DFT results

hybrid DFT (HSE06) run on anti-La2O3-type Mg3N2 finished: computed energy gap = 2.83 eV [observed: Mg3N2 (anti-bixbyite, Ia-3): band gap = 2.8 eV]
hybrid DFT (HSE06) run on dolomite CaMgC2O6 finished: computed energy gap = 7.20 eV
SCAN+rVV10 run on Co2Se (space group Cmcm), on the lattice of Co2Te finished: computed energy gap = 0.00 eV
HSE06+D3(BJ) run on C16F8I2 (space group P21/c) finished: computed energy gap = 2.91 eV
DFT (PBEsol) run on CoRu7 (space group Fm-3m) finished: computed energy gap = 0.00 eV
hybrid DFT (HSE06) run on N-Nb2O5 (space group C2/m), (001)-plane biaxial strain: -3.6% finished: computed energy gap = 3.45 eV [observed: Nb2O5 (phase not stated): band gap = 3.4 eV (n-type)]
WC run on TeSe3O (space group P1), uniaxial [010] strain of +4.5% finished: computed energy gap = 1.07 eV
rev-vdW-DF2 run on Zr3S2Se2Te2 (space group P-3m1), (0001)-plane biaxial strain: -1% finished: computed energy gap = 0.00 eV
optPBE-vdW run on WMoRuCo5 (space group C2), [010] axis strained by -2.4%, remaining dimensions unchanged finished: computed energy gap = 0.00 eV
r²SCAN+SOC run on TiNb3Ga4 (space group Pmm2), (001)-plane biaxial strain: +1% finished: computed energy gap = 0.00 eV
hybrid DFT (HSE06) run on LaPdZn (space group Pnma) finished: computed energy gap = 0.00 eV
hybrid DFT (HSE06) run on Mg2SnSiN4 (space group I-42m), at 1.5 GPa finished: computed energy gap = 2.81 eV
r²SCAN+SOC run on Hf4GaO8 (space group F-43m) finished: computed energy gap = 0.00 eV
HISS run on C12H7NO3 (space group P-1), under 3 GPa finished: computed energy gap = 2.91 eV
DFT (PBEsol) run on BaSrSb2O6 (space group Cm) finished: computed energy gap = 0.81 eV
DFT (PBEsol) run on Ag4Ni5 (space group I4/mmm) finished: computed energy gap = 0.00 eV
DFT (r2SCAN) run on Mg2WN3 (space group C2/c) finished: computed energy gap = 0.00 eV
hybrid DFT (HSE06) run on Ru4IrCoSi2 (space group P-4m2), cell parameters taken from Fe4IrCoSi2 finished: computed energy gap = 0.00 eV
hybrid DFT (HSE06) run on Ca2B2SiO7 (space group P-421m), +1% uniaxial strain along [100] finished: computed energy gap = 7.64 eV
HSE06+D3(BJ) run on Ge5SSe5Te4 (space group P3m1) finished: computed energy gap = 0.00 eV
AM05 run on La2Pd2Cd (space group P4/mbm) finished: computed energy gap = 0.00 eV
r²SCAN+D3(BJ) run on Kr (space group Fm-3m), under 4.5 GPa finished: computed energy gap = 8.45 eV [observed: Kr (solid, Fm-3m) at ambient pressure: band gap = 11.7 eV]
hybrid DFT (HSE06) run on K2TaAlO6 (space group I4/mmm) finished: computed energy gap = 0.00 eV
hybrid DFT (HSE06) run on BaGe4O9 (space group P321), (11-20)-plane biaxial strain: -0.8% finished: computed energy gap = 5.26 eV
PBEsol+DMFT run on Ba6Ni5O15 (space group R32) finished: computed energy gap = 0.76 eV
DFT (PBEsol) run on UWB4 (space group Cmmm) finished: computed energy gap = 0.00 eV
hybrid DFT (HSE06) run on K2BaMnV2O8 (space group P-3m1), biaxially strained by +2% in the (11-20) plane, cell otherwise fixed finished: computed energy gap = 3.99 eV
hybrid DFT (HSE06) run on Cd2Ge3O8 (space group C2/m), uniaxial [100] strain of +2.4% finished: computed energy gap = 3.47 eV
MS0 run on Hf2TaGe6 (space group C222) finished: computed energy gap = 0.00 eV
CAM-B3LYP run on Na2H11PO8 (space group Pmn21), +3% uniaxial strain along [100], other dimensions held finished: computed energy gap = 10.15 eV
LAK run on CaCuSb2 (space group P4/nmm) finished: computed energy gap = 0.00 eV
DSH+SOC run on C8H5ClP4 (space group P-1) finished: computed energy gap = 2.60 eV